Computed values

Compound & Space group & Case & Method & Remark & Result \\
\hline
amorphous In-Ga-Zn oxide (In:Ga:Zn = 3:2:1) & - & defect-free & LAK ΔSCF on r2SCAN geometries & such values missed their lab check; a learned potential made the glass & sample-minus-crystalline In$_2$O$_3$ shift in the mean O 1s − In 3d binding-energy difference, max over 8 quenched samples 0.18 eV; 1σ scatter of the shift in mean BE(O 1s) − mean BE(In 3d) over 8 quenched structures 0.06 eV; Δ⟨BE(O 1s) − BE(Zn 2p)⟩ vs crystalline ZnO, mean of 8 quenched samples -0.33 eV; change in mean BE difference (O 1s minus Zn 2p) relative to crystalline ZnO, lower extreme of 8 quenched samples -0.41 eV; sample-minus-crystalline ZnO shift in the mean O 1s − Zn 2p binding-energy difference, max over 8 quenched samples -0.22 eV; 1σ scatter of the shift in mean BE(O 1s) − mean BE(Zn 2p) over 8 quenched structures 0.07 eV \\
a-InGaO (In:Ga = 1:2) & - & O atom (neighbours Ga at 1.84 Å (which has 4 O), In at 2.03 Å (4 O), In at 2.23 Å (4 O); 3.54 Å from the defect) at an O vacancy (charge 0; the missing O was bonded to 1 In and 2 Ga; nearest metals In at 1.6 Å, Ga at 1.7 Å, Ga at 2.4 Å, Ga at 3.2 Å and Ga at 3.7 Å), convolved with a 1 eV broadening function, energies calibrated on the observed peak of ZnO & LAK with a full core hole on r2SCAN geometries & not checked against measurements; a learned potential made the glass & O K-edge XAS peak cross-section (1st of 4 peaks) 0.86 Mb; O K-edge XANES peak height (absolute cross section, 2nd of 4 peaks) 0.71 Mb; O K-edge absorption cross section at the 3rd of 4 peaks 0.72 Mb; cross section at the 4th of 4 maxima in the O K-edge XANES 0.54 Mb \\
WC & P-6m2 & WC-type structure, in compression along [10-10], other stresses relaxed & r²SCAN & - & strain perpendicular to both the compression axis and [$\bar{1}$2$\bar{1}$0] at 0.8% axial shortening 0.1 %; strain perpendicular to both the compression axis and [$\bar{1}$2$\bar{1}$0] at 2% axial shortening 0.2 %; strain perpendicular to both the compression axis and [$\bar{1}$2$\bar{1}$0] at 4% axial shortening 0.5 %; strain perpendicular to both the compression axis and [$\bar{1}$2$\bar{1}$0] at 6% axial shortening 0.6 %; strain perpendicular to both the compression axis and [$\bar{1}$2$\bar{1}$0] at 8% axial shortening 0.8 %; strain perpendicular to both the compression axis and [$\bar{1}$2$\bar{1}$0] at 10% axial shortening 0.9 % \\
interstitially incorporated Mg in amorphous W$_2$N & - & relaxed from the largest voids, site-averaged & RPBE on r2SCAN geometries & not checked against measurements; a learned potential made the glass; the glass settled further at some sites; an estimate, as the glass settled further at some sites & solution energy relative to bulk Mg -0.02 eV \\